First-principles data

[HSE] In2 P2 Sr1 (space group #194): net magnetic moment μ = 0.00 Bohr magnetons per atom
[BEEF-vdW] Nd1 Pd1 Sn1 (space group #189) (remark: 4f moments left out): net magnetic moment μ = 0.00 Bohr magnetons per atom
[r2SCAN+rVV10] NaHSO4·H2O (space group Cc): net magnetic moment μ = 0.00 Bohr magnetons per atom
[r²SCAN] 15R-zinc sulfide: net magnetic moment μ = 0.00 Bohr magnetons per atom
[r²SCAN] Na2Ni2C12O12·2H2O (space group P21/c) (remark: the magnetic order is undecided): net magnetic moment μ = 0.06 Bohr magnetons per atom
[r²SCAN] BiTi2O6 (space group P-31m): net magnetic moment μ = 0.00 Bohr magnetons per atom
[r2SCAN+rVV10] C3 Ca2 K2 O9 (space group #146): net magnetic moment μ = 0.00 Bohr magnetons per atom
[r2SCAN+rVV10] La2 Ni2 Te1 (space group #194): net magnetic moment μ = 0.00 Bohr magnetons per atom
[r²SCAN] Y3Cu2Al7 (space group R-3m): net magnetic moment μ = 0.00 Bohr magnetons per atom
[r²SCAN] scheelite-type lanthanum arsenate: net magnetic moment μ = 0.00 Bohr magnetons per atom
[r2SCAN+rVV10] Fe1 Hg8 Te12 Zn3 (space group #1): net magnetic moment μ = 0.00 Bohr magnetons per atom
[r²SCAN] Cu3 La4 Pt1 (space group #6): net magnetic moment μ = 0.00 Bohr magnetons per atom